Formula	Symmetry	Case	Method	Remark	Result
InSbSSe2	P3m1	+1% uniaxial strain along [11-20]	r2SCAN+rVV10	-	calculated smallest valence-to-conduction band gap at the same k-point 0.655 eV
PbSi4O9	P-6c2	-	HSE	-	calculated smallest valence-to-conduction band gap at the same k-point 5.106 eV
CaSnO3	R-3	-	GLLB-SC	-	calculated smallest valence-to-conduction band gap at the same k-point 6.093 eV
rhombohedral SnSi5C6	R3	-3% uniaxial strain along [0001], other dimensions held	HSE06@PBE	-	calculated smallest valence-to-conduction band gap at the same k-point 3.822 eV
monoclinic SnCdCu2SeTe3	Cm	-2% uniaxial strain along [100]	HSE	-	calculated smallest valence-to-conduction band gap at the same k-point 0.573 eV
hexagonal LaYO3 (lanthanum yttrium oxide)	P-6m2	-	HSE	-	calculated smallest valence-to-conduction band gap at the same k-point 3.519 eV; orientationally averaged effective hole mass (harmonic average) 1.553 m₀
triclinic Pb2Mg2SbPAs2	P1	-	r²SCAN	doubtful: the gap is so narrow that the bands may be crossed or inverted	calculated smallest valence-to-conduction band gap at the same k-point 0.127 eV
orthorhombic Bi2WO6 (bismuth tungstate)	Aea2	+1% biaxial strain in the (100) plane	HSE	-	calculated smallest valence-to-conduction band gap at the same k-point 3.653 eV; orientationally averaged effective hole mass (harmonic average) 6.888 m₀; strain energy per atom 0.987 meV/atom; average of the two in-plane principal stresses (tension taken as positive) 1.181 GPa